Simulation summary

Q: What does ωB97X-D3(BJ) give for the reactant adduct in the vapor-phase ligand-exchange step CrO2Cl2 + AlH3 → CrH(O)2Cl + AlH2Cl (singlet)?
A: The Cr-Cl internuclear distance for the bond broken in going from reactants to products is 2.09 angstrom, the Cr-Cl MBO (bond broken on reaction) is 1.09, the Al-H internuclear distance for the bond broken in going from reactants to products is 1.60 angstrom, the Al-H MBO (bond broken on reaction) is 0.93, the d(Cr–H) for the bond formed by the reaction is 3.42 angstrom and the Mayer bond order for the chromium–hydrogen bond established in the course of the reaction is 0.03.

Q: What does ωB97X-D3(BJ) give for gaseous CrCl⁻ (septet, anion of: chromium monochloride) (remark: a ground state's spin is unsure)?
A: The R_Cr–Cl is 2.411 angstrom.